{"formula": "MoTe2", "case": "sheet", "xc": "HSEsol", "calculated band gap [eV]": 1.74}
{"formula": "Hf1 S1 Se1", "sg": "P2/m, No. 10", "case": "+0.5% [001] uniaxial strain", "xc": "GW (G₀W₀@LDA)", "calculated band gap [eV]": 0.93}
{"formula": "Ga6 La1", "sg": "P4/nbm, No. 125", "xc": "PBEsol", "calculated band gap [eV]": 0.00}
{"formula": "ice VIII (H2O)", "sg": "I41/amd, No. 141", "xc": "PBE+D4", "calculated band gap [eV]": 5.25, "measured": "H2O (ice, P63/mmc): optical gap 7.4 eV (ultraviolet absorption edge)"}